amorphous multicomponent oxide with In, Ga and Zn cations in a mole ratio of 3:1:2, O atom (of a hydroxyl; neighbours Ga at 1.94 Å (which has 4 O), Zn at 2.25 Å (4 O), In at 2.27 Å (5 O); H at 0.974 Å; 0.97 Å from the defect) at interstitial H (charge -1; as a hydroxyl; nearest metals Ga at 2.5 Å, In at 2.8 Å, Zn at 2.8 Å, Zn at 3.2 Å and Ga at 3.3 Å); r2SCAN (remark: such values missed their lab check; a learned potential made the glass; it may ionize in a larger cell; metals trap two of the electrons, and in HSE06 such forms are almost never as stable as charge +1); oxygen-17 quadrupolar coupling C_Q: -6.05 MHz; asymmetry parameter of the nuclear quadrupole interaction: 0.50
amorphous multicomponent oxide with In, Ga and Zn cations in a mole ratio of 4:2:3, O atom (bonded to 2 In and 1 Ga at 1.87 to 2.39 Å), quenched structure 4, no defects; r2SCAN with semicore states (remark: such values missed their lab check; a learned potential made the glass; the sign means little, as η is near 1); oxygen-17 quadrupolar coupling C_Q: 3.21 MHz
reduced-density amorphous InGaZnO4 (ρ = 5.24 g cm⁻³), O atom (bonded to 1 In and 2 Zn; 3.01 Å from the defect) at an O vacancy (charge +2; the missing O was bonded to 2 Ga and 1 Zn; nearest metals Ga at 1.8 Å, Ga at 2.0 Å, Zn at 2.3 Å, Zn at 3.0 Å and Zn at 3.7 Å); HSE06 on r2SCAN geometries (remark: such values missed their lab check; a learned potential made the glass; includes a lasting rearrangement of the glass); oxygen-17 quadrupolar coupling C_Q: 3.97 MHz
amorphous multicomponent oxide with In, Ga and Zn cations in a mole ratio of 2:1:1, O atom (bonded to 1 In, 1 Ga and 1 Zn; 3.30 Å from the defect) at an O vacancy (charge +2; the missing O was bonded to 1 In, 1 Ga and 2 Zn; nearest metals Zn at 1.9 Å, In at 2.4 Å, Zn at 2.8 Å, Ga at 2.8 Å and Ga at 3.6 Å); r2SCAN (remark: such values missed their lab check; a learned potential made the glass; includes a lasting rearrangement of the glass); oxygen-17 quadrupolar coupling C_Q: 5.68 MHz; asymmetry parameter of the nuclear quadrupole interaction: 0.44
amorphous In-Zn oxide (In:Zn = 1:3), O atom (bonded to 1 In and 3 Zn at 1.95 to 2.09 Å), defect-free, quenched sample 2; LAK on r2SCAN geometries (remark: such values missed their lab check; a learned potential made the glass); oxygen-17 quadrupolar coupling C_Q: -1.58 MHz
amorphous Ga-Zn oxide (Ga:Zn = 5:1), O atom (bonded to 2 Ga and 1 Zn; to 3 Ga and 1 Zn without the defect; 2.62 Å from the defect) at interstitial H (charge -1; as H on metal; nearest metals Ga at 1.6 Å, Ga at 2.5 Å, Ga at 2.8 Å, Ga at 3.0 Å and Ga at 3.3 Å); HSE06 on r2SCAN geometries (remark: such values missed their lab check; a learned potential made the glass; usually not the lowest form at this charge); oxygen-17 quadrupolar coupling C_Q: 5.14 MHz
amorphous multicomponent oxide with In, Ga and Zn cations in a mole ratio of 2:2:1, O atom (bonded to 2 In and 2 Zn; 2.77 Å from the defect) at interstitial H (charge +1; as a hydroxyl; nearest metals Zn at 2.5 Å, Zn at 2.7 Å, Ga at 2.8 Å, In at 2.8 Å and In at 2.9 Å); r2SCAN (remark: such values missed their lab check; a learned potential made the glass); oxygen-17 quadrupolar coupling C_Q: 2.12 MHz; asymmetry parameter of the nuclear quadrupole interaction: 0.79
amorphous In-Ga-O with In:Ga = 1:1, O atom (bonded to 3 In and 1 Ga; 2.67 Å from the defect) at an O vacancy (charge 0; the missing O was bonded to 1 In and 3 Ga; nearest metals In at 1.5 Å, Ga at 1.6 Å, Ga at 2.7 Å, Ga at 2.7 Å and Ga at 3.1 Å); LAK on r2SCAN geometries (remark: such values missed their lab check; a learned potential made the glass; includes a lasting rearrangement of the glass); oxygen-17 quadrupolar coupling C_Q: -1.62 MHz
Ga2O3 in the amorphous state, O atom (bonded to 3 Ga; 3.50 Å from the defect) at interstitial H (charge +1; as a hydroxyl; nearest metals Ga at 2.4 Å, Ga at 2.4 Å, Ga at 2.7 Å, Ga at 2.7 Å and Ga at 2.7 Å); r2SCAN (remark: such values missed their lab check; a learned potential made the glass); oxygen-17 quadrupolar coupling C_Q: 5.93 MHz; asymmetry parameter of the nuclear quadrupole interaction: 0.65
amorphous In-Ga-Zn oxide (In:Ga:Zn = 1:1:2), O atom (bonded to 1 In, 1 Ga and 2 Zn; to 1 In, 1 Ga and 1 Zn without the defect; 2.98 Å from the defect) at interstitial H (charge -1; as H on metal; nearest metals Ga at 1.6 Å, Zn at 2.1 Å, Zn at 3.0 Å, In at 3.2 Å and Zn at 3.3 Å); HSE06 on r2SCAN geometries (remark: such values missed their lab check; a learned potential made the glass; usually not the lowest form at this charge; includes a lasting rearrangement of the glass); oxygen-17 quadrupolar coupling C_Q: -3.82 MHz
amorphous In-Ga oxide (In:Ga = 3:1), O atom (bonded to 2 In and 1 Ga; 2.77 Å from the defect) at an O vacancy holding one H (charge +1; as H on metal; the missing O was bonded to 1 In and 2 Ga; nearest metals Ga at 1.7 Å, In at 2.2 Å, Ga at 2.4 Å, Ga at 2.7 Å and Ga at 3.5 Å); LAK on r2SCAN geometries (remark: such values missed their lab check; a learned potential made the glass); oxygen-17 quadrupolar coupling C_Q: 4.93 MHz
amorphous multicomponent oxide with In, Ga and Zn cations in a mole ratio of 1:4:1, O atom (bonded to 2 In and 1 Ga; to 2 In and 2 Ga without the defect; 2.75 Å from the defect) at interstitial H (charge -1; as H on metal; nearest metals Ga at 1.6 Å, Ga at 2.9 Å, Ga at 3.1 Å, In at 3.2 Å and In at 3.2 Å); HSE06 on r2SCAN geometries (remark: such values missed their lab check; a learned potential made the glass; usually not the lowest form at this charge; includes a lasting rearrangement of the glass); oxygen-17 quadrupolar coupling C_Q: 6.06 MHz
amorphous multicomponent oxide with In, Ga and Zn cations in a mole ratio of 3:1:1, O atom (bonded to 3 In and 1 Zn; 3.75 Å from the defect) at an O vacancy (charge 0; the missing O was bonded to 3 In and 1 Ga; nearest metals In at 2.1 Å, In at 2.1 Å, Ga at 2.2 Å, In at 2.4 Å and In at 2.6 Å); LAK on r2SCAN geometries (remark: such values missed their lab check; a learned potential made the glass; it may ionize in a larger cell); oxygen-17 quadrupolar coupling C_Q: 2.14 MHz
amorphous In2O3, O atom (bonded to 3 In; 3.55 Å from the defect) at interstitial H (charge +1; as a hydroxyl; nearest metals In at 2.6 Å, In at 2.7 Å, In at 2.8 Å, In at 2.9 Å and In at 3.1 Å); r2SCAN (remark: such values missed their lab check; a learned potential made the glass); oxygen-17 quadrupolar coupling C_Q: 5.47 MHz; asymmetry parameter of the nuclear quadrupole interaction: 0.41
amorphous multicomponent oxide with In, Ga and Zn cations in a mole ratio of 2:1:2, O atom (neighbours Zn at 2.00 Å (which has 4 O), Zn at 2.03 Å (4 O), In at 2.08 Å (4 O), In at 2.20 Å (5 O); 2.93 Å from the defect) at an O vacancy (charge 0; the missing O was bonded to 2 In and 2 Zn; nearest metals Zn at 1.8 Å, In at 1.9 Å, Zn at 2.2 Å, In at 2.5 Å and In at 2.9 Å); r2SCAN (remark: such values missed their lab check; a learned potential made the glass; it may ionize in a larger cell); oxygen-17 quadrupolar coupling C_Q: -2.38 MHz; asymmetry parameter of the nuclear quadrupole interaction: 0.88
amorphous In-Ga-O with In:Ga = 2:1, O atom (bonded to 3 In and 1 Ga; to 2 In and 1 Ga without the defect; 2.83 Å from the defect) at an O vacancy holding one H (charge +1; as H on metal; the missing O was bonded to 3 In and 1 Ga; nearest metals In at 2.1 Å, Ga at 2.1 Å, In at 2.4 Å, In at 2.6 Å and In at 3.3 Å); r2SCAN (remark: such values missed their lab check; a learned potential made the glass); oxygen-17 quadrupolar coupling C_Q: 4.46 MHz; asymmetry parameter of the nuclear quadrupole interaction: 0.26
amorphous multicomponent oxide with In, Ga and Zn cations in a mole ratio of 1:3:2, O atom (of a hydroxyl; neighbours Ga at 2.05 Å (which has 5 O), In at 2.28 Å (5 O), In at 2.34 Å (6 O); H at 0.991 Å; 0.99 Å from the defect) at interstitial H (charge +1; as a hydroxyl; nearest metals Ga at 2.4 Å, Zn at 2.6 Å, In at 2.6 Å, Ga at 2.7 Å and Zn at 2.9 Å); r2SCAN (remark: such values missed their lab check; a learned potential made the glass); oxygen-17 quadrupolar coupling C_Q: 4.99 MHz; asymmetry parameter of the nuclear quadrupole interaction: 0.71
amorphous In-Ga-O with In:Ga = 1:5, O atom (bonded to 3 Ga; 3.63 Å from the defect) at interstitial H (charge -1; as a hydroxyl; nearest metals Ga at 2.6 Å, Ga at 2.6 Å, Ga at 2.7 Å, Ga at 2.8 Å and Ga at 2.8 Å); HSE06 on r2SCAN geometries (remark: such values missed their lab check; a learned potential made the glass; metals trap two of the electrons, and in HSE06 such forms are almost never as stable as charge +1; includes a lasting rearrangement of the glass); oxygen-17 quadrupolar coupling C_Q: 5.65 MHz
amorphous In-Ga-O with In:Ga = 1:2, O atom (of a hydroxyl; neighbours In at 2.09 Å (which has 5 O), In at 2.15 Å (6 O); H at 0.977 Å; 0.98 Å from the defect) at an O vacancy holding two H (charge +2; as one H on metal and a hydroxyl; the missing O was bonded to 1 In and 2 Ga; nearest metals Ga at 1.8 Å, In at 2.1 Å, Ga at 2.2 Å, In at 3.3 Å and Ga at 3.6 Å); r2SCAN (remark: such values missed their lab check; a learned potential made the glass; the structure isn't a minimum in HSE06; the sign means little, as η is near 1); oxygen-17 quadrupolar coupling C_Q: 6.20 MHz; asymmetry parameter of the nuclear quadrupole interaction: 0.78
amorphous In-Zn-O with In:Zn = 1:2, O atom (bonded to 2 In and 1 Zn; to 3 In and 1 Zn without the defect; 2.12 Å from the defect) at an O vacancy (charge +2; the missing O was bonded to 3 In and 2 Zn; nearest metals Zn at 2.2 Å, In at 2.4 Å, In at 2.4 Å, Zn at 2.4 Å and In at 2.6 Å); r2SCAN (remark: such values missed their lab check; a learned potential made the glass); oxygen-17 quadrupolar coupling C_Q: 4.43 MHz; asymmetry parameter of the nuclear quadrupole interaction: 0.59
amorphous multicomponent oxide with In, Ga and Zn cations in a mole ratio of 5:1:3, O atom (bonded to 3 In; to 3 In and 1 Zn without the defect; 2.15 Å from the defect) at interstitial H (charge -1; as a hydroxyl; nearest metals Zn at 2.6 Å, In at 2.6 Å, Zn at 3.0 Å, In at 3.0 Å and In at 3.2 Å); HSE06 on r2SCAN geometries (remark: such values missed their lab check; a learned potential made the glass; it may ionize in a larger cell; metals trap two of the electrons, and in HSE06 such forms are almost never as stable as charge +1; includes a lasting rearrangement of the glass); oxygen-17 quadrupolar coupling C_Q: 3.71 MHz